DFT results

Task: estimate the DFT (PBE) result for the neutral Li interstitial in Ti$_3$ZrO$_8$ (Cm) (36-atom cell, from the pure elements) (remark: doubtful: it includes the strain energy of another functional's geometry).
Answer: defect formation energy -1.31 eV

Q: What does DFT (PBEsol) give for a neutral Zn vacancy in ZnRu$_2$Ge (P4/mmm) (32-atom cell, from the pure elements)?
A: The defect formation energy is 2.57 eV.

Q: What does PET-MAD-S 1.6 (machine-learned potential) give for a neutral S antisite on the Se site (site 1 of 2) in a sheet of Hf$_3$S$_4$Se$_2$ (27-atom cell, from the pure elements)?
A: The defect formation energy is -0.45 eV.

Task: estimate the WC result for a neutral Si antisite on the Ti site in NiTiSi$_4$ (R-3m) (24-atom cell, from the pure elements) (remark: doubtful: it includes the strain energy of another functional's geometry).
Answer: defect formation energy 3.24 eV

Q: What does SevenNet-l3i5 (machine-learned potential) give for a neutral Ti antisite on the Hf site in TiHfO$_4$ (P2$_1$/m) (24-atom cell, from the pure elements)?
A: The defect formation energy is 1.29 eV.

Q: What does DFT (PBE) give for a neutral Sc vacancy in AlScN$_2$ (P4/mmm) (32-atom cell, from the pure elements) (remark: doubtful: it includes the strain energy of another functional's geometry)?
A: The defect formation energy is 8.54 eV.

Task: estimate the PET-OMat-S (machine-learned potential) result for a neutral Ge vacancy (next to 1 C) in Ge3Si3C2 (P3m1) (32-atom cell, from the pure elements).
Answer: defect formation energy -0.79 eV

Q: What does MACE-MPA-0 (machine-learned potential) give for a neutral Si vacancy (next to 2 Ni, 4 Pt and 2 Si) in Pt2Ni2GeSi3 (Pm) (32-atom cell, from the pure elements)?
A: The defect formation energy is 1.56 eV.

Q: What does MS2 give for a neutral Li vacancy in Li$_2$O (Fm-3m) (48-atom cell, Li-rich) (remark: doubtful: it includes the strain energy of another functional's geometry)?
A: The defect formation energy is 3.71 eV.

Task: estimate the PET-OMat-S (machine-learned potential) result for a neutral N vacancy (site 5 of 5) in Zr$_6$HfC$_2$N$_5$ (P1) (28-atom cell, from the pure elements).
Answer: defect formation energy 3.38 eV

Task: estimate the DFT (PBEsol) result for the neutral He interstitial in sillimanite (Al$_2$SiO$_5$) (32-atom cell, from the pure elements).
Answer: defect formation energy 0.92 eV

Task: estimate the PET-MAD-S 1.6 (machine-learned potential) result for a neutral Si antisite on the C site in CSi$_7$ (P-4m2) (32-atom cell, C-rich).
Answer: defect formation energy -1.63 eV

Task: estimate the LAK result for a neutral P antisite on the Mo site (site 2 of 2) in MoP (P6$_3$/mmc) (32-atom cell, Mo-rich) (remark: doubtful: it includes the strain energy of another functional's geometry).
Answer: defect formation energy 5.47 eV

Q: What does MACE-MPA-0+D3(BJ) (machine-learned potential) give for the neutral O interstitial in CaCl$_2$ (Fm-3m) (24-atom cell, Cl-rich)?
A: The defect formation energy is 0.50 eV.

Task: estimate the r2SCAN meta-GGA result for a neutral P antisite on the As site (site 2 of 2) in Al$_4$PAs$_3$ (Amm2) (64-atom cell, from the pure elements) (remark: doubtful: it includes the strain energy of another functional's geometry).
Answer: defect formation energy -0.23 eV

Q: What does SevenNet-0 (machine-learned potential) give for a neutral Al vacancy (site 5 of 5) in Al$_5$GaN$_6$ (P3m1) (48-atom cell, from the pure elements)?
A: The defect formation energy is 8.88 eV.

Q: What does DFT-LDA give for a neutral N antisite on the Ga site in Al$_2$GaN$_3$ (Cmc2$_1$) (24-atom cell, from the pure elements) (remark: doubtful: it includes the strain energy of another functional's geometry)?
A: The defect formation energy is 7.34 eV.

Q: What does PBE+D3 give for a neutral S antisite on the Sn site (next to 6 S) in Sn$_2$S$_3$Te (P3m1) (24-atom cell, from the pure elements)?
A: The defect formation energy is 2.59 eV.

Q: What does PBEsol+D3 give for a neutral In vacancy in In$_3$SrNaP$_4$ (P-43m) (36-atom cell, from the pure elements) (remark: doubtful: it includes the strain energy of another functional's geometry)?
A: The defect formation energy is 3.33 eV.

Task: estimate the DFT (PBE) result for a neutral Ga antisite on the In site (next to 4 As) in GaIn$_2$PAs$_2$ (P3m1) (24-atom cell, from the pure elements).
Answer: defect formation energy -0.26 eV

Q: What does rev-vdW-DF2 give for a neutral W antisite on the Te site (site 2 of 3) in MoWSTe$_3$ (P3m1) (24-atom cell, from the pure elements)?
A: The defect formation energy is 4.81 eV.

Q: What does PET-OMAD-S (machine-learned potential) give for the neutral Li interstitial in Na$_6$SbBi (P-6m2) (24-atom cell, from the pure elements)?
A: The defect formation energy is -0.15 eV.

Q: What does PBE+D3 give for a neutral Ag vacancy (site 2 of 3) in Li3Ag3Cl5Br (P3m1) (36-atom cell, from the pure elements) (remark: doubtful: it includes the strain energy of another functional's geometry)?
A: The defect formation energy is 0.81 eV.

Q: What does SevenNet-0 (machine-learned potential) give for a neutral O vacancy (site 3 of 5) in K$_2$SbNbO$_6$ (Pm) (30-atom cell, from the pure elements)?
A: The defect formation energy is 3.50 eV.

Q: What does r2SCAN+rVV10 give for a neutral Mo vacancy in MoNbS$_4$ (P-6m2) (24-atom cell, from the pure elements)?
A: The defect formation energy is 7.01 eV.

Q: What does SCAN give for a neutral Pd-on-As antisite (next to 6 Mn and 3 Pd) in MnPdAs (P31m) (27-atom cell, from the pure elements) (remark: doubtful: it includes the strain energy of another functional's geometry)?
A: The defect formation energy is 1.23 eV.

Task: estimate the DFT (PBEsol) result for a neutral Al antisite on the As site in AlInAsP (Pmm2) (32-atom cell, from the pure elements).
Answer: defect formation energy 3.04 eV

Task: estimate the DFT (PBEsol) result for a neutral C antisite on the N site in Hf$_5$CN$_4$ (I4/m) (30-atom cell, from the pure elements).
Answer: defect formation energy 1.64 eV

Task: estimate the DFT (PBE) result for a neutral O vacancy in CaMgO$_2$ (R-3m) (28-atom cell, from the pure elements) (remark: doubtful: it includes the strain energy of another functional's geometry).
Answer: defect formation energy 6.71 eV

Task: estimate the DFT-LDA result for a neutral P antisite on the Al site in AlGaInP$_3$ (P3m1) (24-atom cell, from the pure elements) (remark: doubtful: it includes the strain energy of another functional's geometry).
Answer: defect formation energy 2.71 eV

Q: What does PET-OMat-S (machine-learned potential) give for a neutral K vacancy in ZnKP (P6$_3$/mmc) (under -1% of biaxial strain in the (0001) plane, 24-atom cell, from the pure elements)?
A: The defect formation energy is 1.48 eV.

Q: What does PET-OMat-S (machine-learned potential) give for a neutral In vacancy (site 1 of 2) in AlGa$_3$In$_2$N$_6$ (P3m1) (36-atom cell, from the pure elements)?
A: The defect formation energy is 5.46 eV.